When Ru3Ir [No. 12] is calculated with vdW-DF-C09, the calculated band gap is 0.00 eV.
We ran HSE on LiSeAsS [No. 8] (+1% biaxial strain in the (100) plane, other dimensions held) and found that its calculated band gap is 0.94 eV.
We ran HISS on Cr2SrO5 [No. 11] and found that its calculated band gap is 3.75 eV.
When half-Heusler YNiBi [F-43m] (+1% biaxial strain in the (001) plane) is calculated with HSEsol, the calculated band gap is 0.24 eV.